Calculated properties

ZrSnSe4 (No. 115) | revPBE | mean density of states in a window of roughly ±0.2 eV centred on E_F: 0.188 states/eV per atom
Sb2POBr (No. 129) | PBEsol | mean density of states in a window of roughly ±0.2 eV centred on E_F: 0.180 states/eV per atom
SnGeSi (No. 12), +1% isotropic strain within the (001) plane | PBEsol+SOC | mean density of states in a window of roughly ±0.2 eV centred on E_F: 0.086 states/eV per atom
CuWO3 (No. 221) | r2SCAN | mean density of states in a window of roughly ±0.2 eV centred on E_F: 0.224 states/eV per atom